| Formula | Space group | Case | Functional | Remark | Result | expt. |
|---|---|---|---|---|---|---|
| monoclinic sodium hydroxide | - | - | r²SCAN | - | enthalpy of formation -1.43 eV per atom | NaOH (rhombic, Cmcm): formation enthalpy -425 kJ/mol (298 K) |
| ferroelectric orthorhombic hafnium dioxide | - | (100) surface plane, film 7.8 angstroms in thickness | GGA-PBE | doubtful: it includes the strain energy of another functional's geometry | surface energy σ 1.27 J m-2 | - |
| tetrataenite (FeNi) | - | neutral boron interstitial, Fe-rich environment, 32 atoms per supercell | GGA-PBEsol | - | ΔE$_f$ 0.55 eV | - |
| orthorhombic Ti$_2$NbHf$_2$C$_5$ | Imm2 | (010) surface plane, film 4.5 angstroms in thickness | r²SCAN | doubtful | near-Fermi-level density of states (DOS, window half-width ≈ 0.2 eV) 0.300 states/eV per atom | - |
| orthorhombic PtPdS$_2$ | Pmm2 | (110) surface plane, film 12.1 angstroms in thickness | GGA-PBEsol | - | conduction band minimum below the vacuum level 5.19 eV | - |
| bcc iron | - | (001) surface plane, film 14.2 angstroms in thickness | GGA-PBE | - | spin polarization near E$_F$ -0.94 %; max. atomic spin moment m$_s$ 2.932 μB | - |
| monoclinic ZrSi$_2$N$_4$ | Pm | neutral nitrogen vacancy (site 8 of 8), 28-atom supercell, elemental reference states | PET-OMat-S (machine-learned potential) | - | ΔE$_f$ 3.27 eV | - |
| titanium disilicide | - | film, in (001) orientation,, ca. 8 Å thick, outermost titanium exchanged for hafnium | GGA-PBE | - | near-Fermi-level density of states (DOS, window half-width ≈ 0.2 eV) 0.534 states/eV per atom | - |